| Crystal | Case | Theory | Remark | Result |
|---|---|---|---|---|
| pristine TiN (100) facet | surface Ti atom (bonded to 5 N, and to N of the adsorbate; 0.2 Å above the adsorbate-free surface's top heavy atom) beside the adsorbed product of the step NH3 → NH2* + H* (NH3 dissociates at a bond to H), surface concentration Γ = 0.86 nm⁻² | RPBE ΔSCF on r2SCAN+rVV10 geometries | its lab check passed, but had no case like this; the program warned about the relaxation's electronic state; the product may have lower forms | Ti 2p3/2 CLS relative to the substrate component 0.57 eV |
| bare C54-TiSi2(001) | surface Ti atom (bonded to 8 Si, and to Br and Ti of the adsorbate; level with the adsorbate-free surface's top heavy atom; one of 2 alike) beside intact adsorbed TiBr4, coverage 0.64 per nm² | RPBE ΔSCF on r2SCAN+rVV10 geometries | its lab check passed, but had no case like this; the thin slab distorts; the surface is metastable, as it has a lower form; partly dissociated, with a bond stretched by over 18% | Ti 2p3/2 CLS relative to the substrate component 0.55 eV |
| hydroxylated anatase TiO2(001), with 4.7 terminal OH per nm² | Ti atom (in Cl3Ti; bonded to 3 Cl, and to 2 O of the surface) of the adsorbed product of the step O-H* + TiCl4 → O-TiCl3* + HCl, coverage 0.78 per nm² | r2SCAN ΔSCF on r2SCAN+rVV10 geometries | not checked against measurements; the real surface's full reconstruction is left out; the product may have lower forms; less sure for a transition metal in a compound | Ti 2p3/2 BE shift from Ti with 4 bonded Cl neighbors in TiCl4 vapor -1.89 eV; initial-state contribution to the Ti 2p3/2 core-level shift relative to Ti bonded to 4 Cl in gas-phase TiCl4 -0.62 eV |